Calculated properties

| compound | space group | method | remark | Pugh's ductility index (B/G) | longitudinal sound velocity v$_L$ [km s⁻¹] | transverse sound velocity [km s⁻¹] | v$_m$ [km s⁻¹] | θ$_D$ [K] | minimum lattice thermal conductivity κ$_{min}$ [W m-1 K-1] |
|---|---|---|---|---|---|---|---|---|---|
| FeNiPd | I4mm | r2SCAN meta-GGA | metallic, and in good metals electrons carry most of the heat | 2.81 | 5.34 | 2.62 | 2.95 | 377 | 1.1 |